DFT results

Calculations on Ti(CH3CH(CH3)OH)(CH3CH(CH3)O)(NH) adsorbed on N/Ti-terminated TiN(100) with rev-vdW-DF2 (remark: some starts fell apart, so it may be short-lived) yield a shortest adsorbate-to-substrate Ti–N bond distance of 1.94 Å, a d_min(Ti_ads-Ti_surf) of 2.79 Å, a shortest adsorbate-to-substrate O–Ti bond distance of 2.17 Å, a shortest adsorbate-to-substrate N–Ti bond distance of 2.07 Å, a length of the longest C-C bond within the adsorbed species of 1.52 Å and a maximum Ti–O bond distance in the adsorbate of 2.19 Å.